Calculated properties

Task: estimate the HSE06 on r2SCAN geometries result for an O atom (bonded to 1 In, 2 Ga and 1 Zn; 3.76 Å from the defect) at an O vacancy (charge 0; the missing O was bonded to 3 Ga; nearest metals Ga at 1.7 Å, Ga at 1.9 Å, Ga at 2.4 Å, Ga at 2.8 Å and Zn at 3.3 Å) in amorphous InGaZnO4 (cooled at 3 K/ps) (remark: such values missed their lab check; a learned potential made the glass).
Answer: quadrupole coupling C_Q of ¹⁷O -3.62 MHz